B2 TiIr, pressurized to 4 GPa
functional: HSE
remark: doubtful
mean carrier speed at the Fermi energy: 7.209 10⁵ m/s

InBi2 in P6/mmm, no. 191, uniaxial [1-100] strain of +0.8%
functional: rev-vdW-DF2
remark: doubtful
mean carrier speed at the Fermi energy: 10.17 10⁵ m/s

Zr2PbB in R-3m, no. 166, in the Zr2GaB lattice
functional: PBEsol+SOC
remark: doubtful
mean carrier speed at the Fermi energy: 4.674 10⁵ m/s

B1 cadmium(II) selenide, +3.6% [110]/[001] shear strain
functional: MS-B86bl
mean carrier speed at the Fermi energy: 3.571 10⁵ m/s
strain energy per atom: 2.575 meV per atom
τ: 0.993 GPa

AuBi in P63/mmc
functional: HISS+SOC
remark: doubtful
mean carrier speed at the Fermi energy: 6.812 10⁵ m/s

B19 VPt, uniaxial [100] strain of +3.6%
functional: TM
mean carrier speed at the Fermi energy: 3.042 10⁵ m/s
strain energy per atom: 22.70 meV per atom
uniaxial stress (tension positive): 13.34 GPa

FePdS2 in P-6m2, at 8 GPa
functional: r²SCAN
remark: doubtful
mean carrier speed at the Fermi energy: 3.981 10⁵ m/s
spin polarisation in the vicinity of the Fermi level: 31.14 %
maximum local spin moment: 2.392 μB
orbital magnetic moment of the most magnetic element: 0.031 μB

Y2ZnSi in P4/mmm, no. 123, in the La2ZnSi lattice
functional: HSE
mean carrier speed at the Fermi energy: 4.680 10⁵ m/s

alpha-NiS in P63/mmc, -0.75% biaxial strain in the (0001) plane
functional: DFT-LDA
remark: doubtful
mean carrier speed at the Fermi energy: 3.796 10⁵ m/s

RbPrSe2 in R-3m, no. 166, pressurized to 1.5 GPa
functional: mBEEF
mean carrier speed at the Fermi energy: 0.633 10⁵ m/s
spin polarisation in the vicinity of the Fermi level: 100 %
maximum local spin moment: 1.953 μB

Ni2CuIn in P4/mmm, no. 123
functional: DFT-LDA
remark: doubtful
mean carrier speed at the Fermi energy: 4.091 10⁵ m/s

platinum monobismuthide in P6_3/mmc, no. 194, in the PtSb lattice
functional: TM
remark: doubtful
mean carrier speed at the Fermi energy: 8.690 10⁵ m/s

SiGa in I-4m2, no. 119
functional: WC
remark: doubtful
mean carrier speed at the Fermi energy: 11.69 10⁵ m/s

PdIn in Cmcm, no. 63
functional: vdW-DF3-opt2
remark: doubtful
mean carrier speed at the Fermi energy: 9.085 10⁵ m/s

palladium monosulfide in P6_3/mmc, no. 194, biaxially strained by +2% in the (0001) plane, cell otherwise fixed
functional: DFT-LDA
remark: doubtful
mean carrier speed at the Fermi energy: 3.684 10⁵ m/s

YbPd2Pt in P4/mmm, +1.6% biaxial strain in the (001) plane
functional: DFT-LDA
mean carrier speed at the Fermi energy: 0.673 10⁵ m/s